First-principles data

| Crystal | System | Theory | Poisson's ratio (Voigt–Reuss–Hill average) | Longitudinal sound velocity vl (polycrystalline) [km/s] | vt (polycrystal) [km/s] | Debye temperature from elastic wave velocities [K] | measured |
|---|---|---|---|---|---|---|---|
| germanium | at 4.5 GPa | PBEsol | 0.254 | 5.313 | 3.053 | 362.9 | Ge (Fd-3m) at ambient pressure: Poisson's ratio = 0.278 (close to -s12/s11, cube-axis value), longitudinal speed of sound = 5400 m/s, or 5.4 km/s (low frequency); Ge (cubic, Fd-3m) at ambient pressure: transverse speed of sound = 3.207 km/s (0 K); Ge (diamond, Fd-3m) at ambient pressure: Debye temperature = 370 K |